Simulation summary

With r2SCAN-D4/SMD//B3LYP-D4, we obtain for the HCl-assisted oxidation by H$_{2}$O$_{2}$ in water of the Si-Ge bond in a SiH$_{2}$(GeH$_{3}$)-GeH$_{3}$ cluster representing SiGe (3 additional explicit water molecules, 1 M preassociated etchant, single-step oxidation) (remark: this method missed its lab check; the change with temperature is unreliable; ωB97M-V's barriers for Ge and SiGe are far above those from measured etch rates) a log10(k$_{Eyring}$/s⁻¹) per bond at 80 °C with 1 mol/L pre-associated etchant of -1.2.

Calculations on the [Ce(NH$_{3}$)(H$_{2}$O)$_{8}$]³⁺ complex in water (tricapped trigonal prismatic, doublet) with ωB97M-V/SMD//B3LYP-D4 with no outer waters yield an IAO charge on Ce of 1.49 e, an intrinsic atomic orbital charge on the ammonia ligand of 0.21 e, an average H2O ligand charge (IAO) of 0.16 e, a most positive H atomic charge (IAO) of 0.429 e and a spin population ρ$_{s}$(Ce) of 1.01.

Calculations on rock salt-type GaN:Zn,Zr (16.7% Zn, 16.7% Zr, relative to all cations) (zero stress, one Ga$_{32}$Zn$_{8}$Zr$_{8}$N$_{48}$ special quasirandom structure (SQS)) with r2SCAN+rVV10 yield a mean Bader charge on Ga atoms of 1.72 e, a mean Bader charge on Zr atoms of 2.39 e, a mean Bader charge on Zn atoms of 1.18 e and a mean Bader charge on N atoms of -1.74 e.

Calculations on the thermal ALD cycle Rh(CH₂CHCH₂)(CO)₂ → purge → AlCl₃ → purge → H₂ → purge for RhAl on the Al/Rh-terminated (110) surface of RhAl (doses: 10 Pa for 2 s then 100 Pa for 10 s then 100 Pa for 10 s, with 5 s purges) with a mean-field microkinetic model on r2SCAN+rVV10//rev-vdW-DF2 (worse than guessing on published processes) (remark: this model missed its lab check; the model has no sink for the precursor's carbon, so any that stays limits growth; self-limited growth, off the film's composition) yield a net areal density of Al atoms added per cycle at 300 °C of 1.1 atoms/nm², a net areal density of Rh atoms added per cycle at 300 °C of 8.7 atoms/nm², a net areal density of Al atoms added per cycle at 400 °C of 1.4 atoms/nm² and a net areal density of Rh atoms added per cycle at 400 °C of 5.8 atoms/nm².

With scalar-relativistic r2SCAN, we obtain for the Se + Sr system (two neutral atoms in free space) (lowest state found, positive when the dipole vector (− to +) points toward Sr) a permanent dipole moment (PDM) at R = 2.2 Å of 8.48 D and a permanent dipole moment (PDM) at R = 2.4 Å of 9.93 D.

With r2SCAN, we obtain for Au_i in amorphous As$_{2}$Se$_{3}$ (charge state -1, averaged over the lowest-energy site in each cell) (remark: a learned potential made the glass; the guest binds to a flaw of the glass in some cells) a Bader partial charge of gold of -0.01 e and a total spin magnetic moment of 0 Bohr magnetons.

With r2SCAN+rVV10//rev-vdW-DF2, we obtain for the reaction Ru(dmbd)(CO)3* + O* → Ru(CH3C(CH)C(CH2)CH3)(CO)3* + OH* on Ru(0001) (dmbd: 2,3-dimethylbutadiene) (remark: the same calculation in rev-vdW-DF2 missed its lab check; a ligand is bound by another atom than usual) an E$_{TS}$ − E$_{IS}$, with the reactants adsorbed separately as the initial state of 2.11 eV.

With a collision-limit estimate on PBE0-D3(BJ), we obtain for the gas-phase reaction SnCl → Sn + Cl (remark: not checked against measurements; spin-orbit coupling is treated only roughly) a log₁₀ of the upper-bound high-pressure-limit rate coefficient in s⁻¹ at 200 °C of -26.3, a log₁₀ of the upper-bound high-pressure-limit rate coefficient in s⁻¹ at 300 °C of -19.3 and a log₁₀ of the upper-bound high-pressure-limit rate coefficient in s⁻¹ at 400 °C of -14.3.